First-principles data

We ran CHGNet 0.3.0 (machine-learned potential) on NaYAsBr (P4/mmm) (-3% biaxial strain in the (001) plane) and found that its cell volume per atom is 24.5 Å³ per atom.

When CuZn5O6 (P3m1) is calculated with GGA-PBEsol, the cell volume per atom is 11.7 Å³ per atom.